First-principles data

According to PET-MAD-S 1.6 (machine-learned potential), a Bi₂Sc₂La₂P(100) slab (#139) (9.7-Å-thick slab) has a surface energy of 0.86 J/m².
At the LDA level, an ilmenite-type SnZnO₃(0001) slab (18.7-Å-thick slab) (remark: doubtful: it includes the strain energy of another functional's geometry) shows a surface energy of 0.61 J/m².
According to LDA, the (010) surface of ZrTi4Mn (C2/m) (8.9 Å film) (remark: doubtful: it includes the strain energy of another functional's geometry) has a surface energy of 2.04 J/m².
At the r2SCAN level, a TiPSe(001) slab (#71) (12.0-Å-thick slab) shows a surface energy of 1.44 J/m².
At the PBEsol+D3(BJ) level, a BiKSe₂(112̄0) slab (#160) (6.3-Å-thick slab) (remark: doubtful: it includes the strain energy of another functional's geometry) shows a surface energy of 0.80 J/m².
According to PBEsol, a Cu₂BaSi(100) slab (#59) (6.2-Å-thick slab) has a surface energy of 0.99 J/m².
According to LDA, an Al₄N₂PAs(112̄0) slab (#156) (3.5-Å-thick slab) (remark: doubtful: it includes the strain energy of another functional's geometry) has a surface energy of 0.44 J/m².
According to r²SCAN+SOC, a PdY₂Ge(110) slab (#11) (10.0-Å-thick slab) (remark: doubtful: it includes the strain energy of another functional's geometry) has a surface energy of 1.61 J/m².
At the optPBE-vdW level, the (11-20) surface of HgGa4Sb4Te (R3m) (4.4 Å film) (remark: doubtful: it includes the strain energy of another functional's geometry) shows a surface energy of 0.38 J/m².
According to MS-PBEl, a CoIrNb(112̄0) slab (#194) (8.4-Å-thick slab) (remark: doubtful: it includes the strain energy of another functional's geometry) has a surface energy of 2.56 J/m².
According to HSE06, a ZnZr₂Si(010) slab (#38) (3.8-Å-thick slab) (remark: doubtful: it includes the strain energy of another functional's geometry) has a surface energy of 2.10 J/m².
According to HISS, the (100) surface of AgCu (P4/nmm) (8.5 Å film) (remark: doubtful: it includes the strain energy of another functional's geometry) has a surface energy of 1.12 J/m².